Q: What does r2SCAN+rVV10 give for perovskite CaTiO3 with 1 La for Ca and 1 Na for Ca in 8 formula units (lowest arrangement found, stress-free, space group Pm, pseudocubic axes a ≤ b ≤ c) (remark: not checked against measurements; the perovskite cell's tilts and polarity may come from its cation order; the cell is polar, so this may be a frozen ferroelectric's response; includes local shifts around the defects)?
A: The ionic polarization P_ion (nominal charges) is 11.9 μC/cm².

Task: estimate the LDA result for rutile TiO2 with 1 In for Ti and 1 Sb for Ti in 16 formula units (lowest arrangement found, stress-free, space group Fmm2, the ideal rutile cell's axes a ≤ b) (remark: not checked against measurements; the rutile cell can't hold a distortion that may lower it; functionals disagree on whether it's polar; the cell is polar, so this may be a frozen ferroelectric's response; undoped rutile TiO2 comes out much too soft; includes local shifts around the defects).
Answer: ionic polarization P_ion (nominal charges) 5.8 μC/cm²

Task: estimate the r2SCAN+rVV10 result for Ruddlesden-Popper Sr4Ti3O10 with 2 La_Sr + 2 Sc_Ti in a supercell of 2 formula units (lowest-energy arrangement found, stress-free, space group P1, axes of the ideal Ruddlesden-Popper cell with a ≤ b) (remark: not checked against measurements; the Ruddlesden-Popper cell can't hold tilts that may lower it; the cell is polar, so this may be a frozen ferroelectric's response; includes local shifts around the defects).
Answer: ionic polarization P_ion (nominal charges) 1.0 μC/cm²

Q: What does PBEsol give for rutile TiO2 with 1 Ti replaced by Y and 1 by V in a supercell of 16 formula units (stress-free Cm structure, most stable atomic arrangement found, ideal rutile cell setting (a ≤ b)) (remark: not checked against measurements; the rutile cell can't hold a distortion that may lower it; the cell is polar, so this may be a frozen ferroelectric's response; its symmetry isn't settled; undoped rutile TiO2 comes out much too soft; includes local shifts around the defects)?
A: The ionic polarization P_ion (nominal charges) is 4.3 μC/cm².

Task: estimate the PBEsol result for PbTiO3 with the perovskite structure (film orientation: (110), biaxial strain: 0%, SG: P1, axes: pseudocubic, a ≤ b) (remark: not checked against measurements; the cell is polar, so this may be a frozen ferroelectric's response).
Answer: ionic polarization P_ion (nominal charges) 53.2 μC/cm²

Task: estimate the PBEsol result for perovskite SrZrO3 with 1 Mg for Sr in 8 formula units (stress-free, space group Pm, pseudocubic axes a ≤ b ≤ c) (remark: not checked against measurements; the cell is polar, so this may be a frozen ferroelectric's response; includes local shifts around the defects).
Answer: ionic polarization P_ion (nominal charges) 15.9 μC/cm²

Q: What does LDA give for perovskite-phase CaTiO3 with 1 bismuth and 1 lithium co-substituted for calcium in every 8 formula units (configuration: lowest-energy found, stress: none, space group: Pm, axes: pseudocubic (a ≤ b ≤ c)) (remark: not checked against measurements; the perovskite cell's tilts and polarity may come from its cation order; the cell is polar, so this may be a frozen ferroelectric's response; includes local shifts around the defects)?
A: The ionic polarization P_ion (nominal charges) is 20.3 μC/cm².

Q: What does LDA give for perovskite CaTiO3 with 4 Na for Ca and 4 Nb for Ti in 8 formula units (one quasi-random cell, stress-free, space group P1, pseudocubic axes a ≤ b ≤ c) (remark: not checked against measurements; the perovskite cell's tilts and polarity may come from its cation order; the cell is polar, so this may be a frozen ferroelectric's response; includes local shifts around the defects)?
A: The ionic polarization P_ion (nominal charges) is 9.6 μC/cm².

Q: What does PBEsol give for perovskite-phase BaZrO3 with C occupying 1 of the Zr sites in 8 formula units (stress-free, space group Cm, pseudocubic axes a ≤ b ≤ c) (remark: not checked against measurements; the cell is polar, so this may be a frozen ferroelectric's response; includes local shifts around the defects)?
A: The ionic polarization P_ion (nominal charges) is 26.0 μC/cm².

Task: estimate the r2SCAN+rVV10 result for a (001) superlattice composed of the perovskites SrTiO3 and LaScO3 (1/1 superlattice, fully relaxed, space group Pc, pseudocubic axes with a ≤ b) (remark: not checked against measurements; the cell is polar, so this may be a frozen ferroelectric's response; omits the quantum motion that keeps real SrTiO3 non-polar).
Answer: ionic polarization P_ion (nominal charges) 18.4 μC/cm²

Q: What does PBEsol give for an anatase cell of 16 TiO2 units with 1 In and 1 P occupying Ti positions (lowest-energy configuration found, zero stress, space group Pm, axes of the ideal anatase cell with a ≤ b) (remark: not checked against measurements; the cell is polar, so this may be a frozen ferroelectric's response; includes local shifts around the defects)?
A: The ionic polarization P_ion (nominal charges) is 9.1 μC/cm².

Task: estimate the LDA result for a (111) superlattice composed of the perovskites SrZrO3 and BaZrO3 (alternating 3 and 1 cation layers, stress-free, space group P21, pseudocubic axes with a ≤ b ≤ c) (remark: not checked against measurements; the cell is polar, so this may be a frozen ferroelectric's response).
Answer: ionic polarization P_ion (nominal charges) 1.5 μC/cm²

Task: estimate the LDA result for perovskite BaTiO3 with 1 Mg for Ti and 1 W for Ti in 8 formula units (lowest arrangement found, stress-free, space group Cm, pseudocubic axes a ≤ b ≤ c) (remark: not checked against measurements; the cell is polar, so this may be a frozen ferroelectric's response; includes local shifts around the defects).
Answer: ionic polarization P_ion (nominal charges) 11.8 μC/cm²

Q: What does LDA give for perovskite BaTiO3 with 2 K for Ba and 1 O vacancy in 8 formula units (lowest arrangement found, stress-free, space group Cm, pseudocubic axes a ≤ b ≤ c) (remark: not checked against measurements; the cell is polar, so this may be a frozen ferroelectric's response; includes local shifts around the defects)?
A: The ionic polarization P_ion (nominal charges) is 17.6 μC/cm².

Q: What does r2SCAN+rVV10 give for Bi–K co-substituted SrHfO3 perovskite, 1 Bi + 1 K on Sr sites in a 8-f.u. cell (configuration: lowest-energy found, stress: none, space group: Pm, axes: pseudocubic (a ≤ b ≤ c)) (remark: not checked against measurements; the cell is polar, so this may be a frozen ferroelectric's response; includes local shifts around the defects)?
A: The ionic polarization P_ion (nominal charges) is 6.3 μC/cm².

Task: estimate the r2SCAN+rVV10 result for an anatase cell of 16 TiO2 units with 1 Be and 2 Sb occupying Ti positions (most stable configuration found, fully relaxed cell, P1 symmetry, ideal anatase axes with a ≤ b) (remark: not checked against measurements; the cell is polar, so this may be a frozen ferroelectric's response; includes local shifts around the defects).
Answer: ionic polarization P_ion (nominal charges) 7.9 μC/cm²

Q: What does LDA give for rutile TiO2 codoped with 3 Ta_Ti and 1 Li_Ti per 16 f.u. (stress-free Cm structure, most stable atomic arrangement found, ideal rutile cell setting (a ≤ b)) (remark: not checked against measurements; the rutile cell can't hold a distortion that may lower it; functionals disagree on how polar it is; the cell is polar, so this may be a frozen ferroelectric's response; undoped rutile TiO2 comes out much too soft; includes local shifts around the defects)?
A: The ionic polarization P_ion (nominal charges) is 1.9 μC/cm².

Task: estimate the r2SCAN+rVV10 result for a rutile cell of 8 TiO2 formula units with 2 Ti replaced with Y and 1 O atom removed (lowest arrangement found, (110) film clamped to the lattice of SnO2, space group Imm2, the ideal rutile cell's axes a ≤ b) (remark: not checked against measurements; for one orientation of the dopants; the film keeps a shear from its dopants' order; undoped rutile TiO2 comes out much too soft; includes local shifts around the defects).
Answer: ionic polarization P_ion (nominal charges) 11.4 μC/cm²

Task: estimate the r2SCAN+rVV10 result for Ruddlesden-Popper Sr5Ti4O13 with 2 Al for Ti and 1 O vacancy in 2 formula units (lowest arrangement found, stress-free, space group C2, the ideal Ruddlesden-Popper cell's axes a ≤ b) (remark: not checked against measurements; the cell is polar, so this may be a frozen ferroelectric's response; includes local shifts around the defects).
Answer: ionic polarization P_ion (nominal charges) 2.9 μC/cm²

Task: estimate the PBEsol result for a rutile cell of 8 TiO2 formula units with 2 Ti replaced with Ga and 1 O atom removed (lowest-energy config. found, fully strained (101) epi film on IrO2, SG P1, ideal rutile a, b, c axes) (remark: not checked against measurements; for one orientation of the dopants; the film keeps a shear from its dopants' order; undoped rutile TiO2 comes out much too soft; includes local shifts around the defects).
Answer: ionic polarization P_ion (nominal charges) 11.9 μC/cm²

Q: What does LDA give for perovskite-phase SrHfO3 with 1 bismuth and 1 lithium co-substituted for strontium in every 8 formula units (configuration: lowest-energy found, stress: none, space group: Pm, axes: pseudocubic (a ≤ b ≤ c)) (remark: not checked against measurements; the cell is polar, so this may be a frozen ferroelectric's response; includes local shifts around the defects)?
A: The ionic polarization P_ion (nominal charges) is 14.6 μC/cm².